Simulation summary

the gas-phase reaction Al(NMe2)(OH)2 → Al(NMe2)(OH) + OH was studied in a collision-limit estimate on ωB97M-V//PBE0-D3(BJ) (remark: not checked against measurements), where its maximum possible log10 k∞ at 200 °C, k∞ in s⁻¹ equals -41.8, its maximum possible log10 k∞ at 300 °C, k∞ in s⁻¹ equals -31.4 and its maximum possible log10 k∞ at 400 °C, k∞ in s⁻¹ equals -24.1. the gas-phase dissociative electron attachment e⁻ + SnF2(NH2) → SnF(NH2) + F⁻ was studied in CCSD(T)//ωB97X-D3(BJ) (remark: not checked against measurements), where its thermochemical reaction threshold ΔE(0 K) equals -0.44 eV. Within harmonic transition-state theory on r2SCAN+rVV10//rev-vdW-DF2, the reaction TiCpNCl* → TiNCl* + (Cp)* on N/Ti-terminated TiN(100) (remark: the same calculation in rev-vdW-DF2 missed its lab check on barriers; DFT didn't follow the whole path) is found to have a log10 of the forward rate coefficient in s⁻¹ at 200 °C of 0.1, a log10 of the forward rate coefficient in s⁻¹ at 300 °C of 2.4, a log10 of the forward rate coefficient in s⁻¹ at 400 °C of 4.0 and a log10 of the backward rate constant in site⁻¹ s⁻¹ at 300 °C and unit coverages of 11.7. Within HSE06-D3(BJ)//r2SCAN+rVV10, the etch reaction 1/2 In2O3(s) + 3 HCl(g) + 2 PMe3(g) → InCl3(PMe3)2(g) + 1.5 H2O(g) of bulk crystalline In₂O₃ (Ia-3) (remark: only r2SCAN+rVV10 has a lab check's verdict) is found to have an overall energy of reaction per atom etched of -2.95 eV. Within r2SCAN-D4//ωB97X-D3(BJ), the gas-phase addition RuOF4 + H2 → RuH(OH)F4 (remark: not checked against measurements; spin-contaminated) is found to have an enthalpic barrier at 298 K from infinitely separated reactants along the singlet reaction path of 174.7 kJ mol⁻¹. subsurface O interstitial at the Si-terminated NiSi₂(111) surface (3 O* per cell, areal density 5.9 nm⁻², weakest-binding one moved to its minimum-energy site in the first 2.58 Å under the surface, other O* staying adsorbed) was studied in r2SCAN+rVV10 on rescaled rev-vdW-DF2 geometries (remark: the same calculation in rev-vdW-DF2 missed its lab check on pure metals; the layer reconstructs the surface, and other reconstructions may be lower; a whole plane shifted sideways, so it may depend on the slab's size; reference state: metastable, as a structure with a displaced host atom lies lower), where its energy relative to the O adatom equals 1.16 eV. A free-standing 0.68 nm thick (110) film of MoSi2 (I4/mmm) (3 atomic layers, with 5.6 N atoms/nm² adsorbed in an ordered layer on the top face, 300 K, current along [1-1-1]) was studied in r2SCAN (remark: not checked against measurements), where its ballistic conductance per unit width for a Fermi level shift of -0.2 eV equals 3.89 G₀/nm, its ballistic conductance per unit width for a Fermi level shift of -0.1 eV equals 4.32 G₀/nm, its ballistic conductance per unit width for a Fermi level shift of +0.1 eV equals 3.20 G₀/nm and its ballistic conductance per unit width for a Fermi level shift of +0.2 eV equals 2.74 G₀/nm. Substitutional fluorine (F_C) in carbon (Fd-3m, cubic) (charge state q = 0, spin S = 1/2, defect density 1×10²⁰ cm⁻³) was studied in HSE06 (partly with r2SCAN force constants) + T-matrix and Boltzmann transport (remark: the same calculation in r2SCAN missed its lab check; leaves out scattering by the defect's spin or reorientation; from a small supercell, whose images affect the defect strongly), where its average inverse phonon lifetime due to defects at 4 THz equals 0.53 ns⁻¹, its average inverse phonon lifetime due to defects at 6 THz equals 3.7 ns⁻¹, its average inverse phonon lifetime due to defects at 8 THz equals 34 ns⁻¹, its average inverse phonon lifetime due to defects at 12 THz equals 160 ns⁻¹, its average inverse phonon lifetime due to defects at 16 THz equals 130 ns⁻¹ and its average inverse phonon lifetime due to defects at 24 THz equals 120 ns⁻¹. Li on Hf's site in monoclinic HfO2 (P21/c) (charge -2, spin 1/2, about C1 symmetry, nucleus: Hf with 7 O at 2.04 to 2.26 Å, 4.76 Å from the atom with the most spin) was studied in DD-PBE0 on HSE06 geometries (remark: this charge is never the stable one; the isotropic part lacks core polarization), where its A_iso(¹⁷⁷Hf) equals 0.89 MHz and its b(¹⁷⁷Hf) in A∥ = a + 2b equals 0.55 MHz. Within optB88-vdW//rev-vdW-DF2, the reaction cyclo[C(CH(CH3)2)CHCH2C(CH3)CHCH]* → cymene* + H* on Ru(0001) (cymene: p-cymene) (remark: not checked against measurements) is found to have a reaction energy E_rxn, non-interacting separate adsorbates of -0.61 eV. Within RPBE on rescaled PBEsol geometries, the B step edge (close-packed, triangular microfacet) on the (111) face of aluminium (Fm-3m, cubic) (obtained from the unreconstructed stepped (553) surface with single-layer steps and 10.7 Å terraces) (remark: such dipoles came out smaller than the few measured ones) is found to have a dipole moment per step-edge period μ_step (positive for a work function decrease) of -0.012 D. Within PBE0-D3(BJ)//ωB97X-D3(BJ), dissociative electron attachment to gas-phase NiCl₂(AsH₃) producing NiCl₂⁻ and AsH₃ (remark: not checked against measurements) is found to have a thermochemical reaction threshold ΔE(0 K) of -2.14 eV. A Ga atom (neighbours O at 1.88, 1.91, 1.92 and 1.99 Å; H at 1.72 Å; nearest metal In at 3.05 Å; 1.72 Å from the defect) at an O vacancy holding two H (charge 0; as two H on metals; the missing O was bonded to 2 In, 1 Ga and 1 Zn; nearest metals Ga at 2.0 Å, In at 2.4 Å, Zn at 2.4 Å, In at 2.5 Å and In at 3.2 Å) in amorphous In-Ga-Zn-O (In:Ga:Zn = 4:1:1) was studied in HSE06 on r2SCAN geometries (remark: such values missed their lab check; a learned potential made the glass), where its ⁷¹Ga quadrupole coupling constant (C_Q) equals -11.4 MHz and its EFG asymmetry parameter η equals 0.75. Within ωB97M-V//r2SCAN+rVV10, the reaction Zr* + 4 F* + 2 H2(g) → Zr vacancy + ZrH2F2(g) + 2 HF(g) at a top Zr atom (originally bonded to already come out onto the surface, 6.4 Å from its site, and has 6 F) on fluorinated monoclinic ZrO₂(-111) surface at a F coverage of 18.0 nm⁻² (1.33 nm² cell of a rebuilt version of the surface) (remark: r2SCAN+rVV10 missed its lab check on which materials etch; the surface has many rebuilt forms, and lower ones may exist; the surface is metastable, as it has a lower form) is found to have an overall energy of reaction per atom etched of 6.90 eV. Vacancy-assisted copper migration in nickel monosilicide (Pnma, orthorhombic) (replacing silicon, paired with a silicon vacancy, b the shortest and c the longest axis) was studied in optB86b-vdW on r2SCAN geometries (remark: the same calculation in r2SCAN missed its lab check), where its Q at fixed vacancy concentration equals 1.30 eV. H-decorated O vacancy near the interface of amorphous Al₂O₃ on amorphous InGa₃Zn₂O₈ (1.1 Å deep in a-InGa₃Zn₂O₈, measured from interface 1) was studied in HSE06 (remark: one site in one model; a lower structure may be missing; the passivant doesn't stay bonded at the defect; includes a wider rearrangement of the stack; an unsure charge correction; not checked against measurements), where its binding energy relative to interstitial H 5.5 Å into amorphous InGa₃Zn₂O₈, bound positive, Fermi level at the amorphous InGa₃Zn₂O₈ valence band edge equals 0.24 eV, its E_B, positive when bound, relative to interstitial H 5.5 Å deep in amorphous InGa₃Zn₂O₈, E_F at the centre of the amorphous InGa₃Zn₂O₈ gap equals 0.24 eV and its E_bind (> 0 if bound) relative to interstitial H 5.5 Å into amorphous InGa₃Zn₂O₈, E_F at CBM (a-InGa₃Zn₂O₈) equals 0.24 eV.